{"formula": "(101) surface of α-cristobalite SiO2 with a single-silanol density of 4.9 nm⁻²", "case": "Fe atom (in C8H17FeN2; bonded to 2 N, and to 2 O of the surface) of the adsorbed product of the step O-H* + Fe(iPr-amd)2 → O-Fe(iPr-amd)* + HiPr-amd (iPr-amd = N,N'-diisopropylacetamidinato), coverage 0.61 per nm²", "xc": "HSE06 ΔSCF on r2SCAN+rVV10 geometries", "remark": "not checked against measurements; the product may have lower forms; less sure, as electrons probably drifted into a level that the hole pulls down; about the mean of a spin-split line; functionals disagree widely; less sure for a transition metal in a compound", "Fe 2p3/2 core-level shift with respect to Fe bound to 5 C atoms in gaseous Fe(CO)5 [eV]": -1.08}